Calculated properties

AlAg [R-3m], +2.4% biaxial strain in the (0001) plane, other dimensions held by DFT (PBEsol) → mean nearest-neighbour distance 2.794 Å, minimum first-shell coordination distance d<sub>min</sub> of Ag 2.794 Å, longest Ag bond length in the first coordination shell 2.990 Å
GaInPAs [R3m], +3.6% biaxial strain in the (0001) plane, other dimensions held by r2SCAN meta-GGA → mean nearest-neighbour distance 2.526 Å, minimum first-shell coordination distance d<sub>min</sub> of Ga 2.474 Å, longest Ga bond length in the first coordination shell 2.564 Å